Simulation summary

amorphous InGaZnO4 of low density (5.53 g/cm³), O atom (neighbours Ga at 1.87 Å (which has 4 O), Ga at 2.04 Å (4 O), In at 2.16 Å (4 O); 1.81 Å from the defect) at an O vacancy (charge +2; the missing O was bonded to 3 In and 1 Ga; nearest metals Ga at 2.1 Å, In at 2.3 Å, In at 2.6 Å, In at 2.6 Å and Ga at 3.3 Å) by r²SCAN with half a core hole (remark: such values missed their lab check; a learned potential made the glass; includes a lasting rearrangement of the glass) -> O K-edge XAS onset shift vs. the same atom in the defect-free structure -0.11 eV, shift in the center of gravity of the O K-edge absorption relative to the same atom without the defect -0.60 eV